Computed values

A Zn atom (bonded to 5 O; 3.38 Å from the defect) at an O vacancy with one H 2.3 Å away (charge -1; as H on metal; the missing O was bonded to 1 Ga and 3 Zn; the metals nearest to the vacant site are Zn at 1.3 Å, Ga at 1.5 Å, Zn at 2.0 Å, Zn at 2.4 Å and Zn at 3.5 Å) in amorphous Ga-Zn-O with Ga:Zn = 1:5 was studied in LAK on r2SCAN geometries (remark: such values missed their lab check; a learned potential made the glass; metals trap two of the electrons, and in HSE06 such forms are almost never as stable as charge +1), where its quadrupole coupling C_Q of ⁶⁷Zn equals -15.3 MHz.
Within HSE06 on r2SCAN geometries, a Zn atom (bonded to 4 O; 2.92 Å from the defect) at interstitial H (charge +1; as a hydroxyl; nearest metals Zn at 2.3 Å, Zn at 2.3 Å, Zn at 2.6 Å, Zn at 2.6 Å and Zn at 2.7 Å) in amorphous In-Zn-O with In:Zn = 1:5 (remark: such values missed their lab check; a learned potential made the glass) is found to have a quadrupole coupling C_Q of ⁶⁷Zn of 34.7 MHz.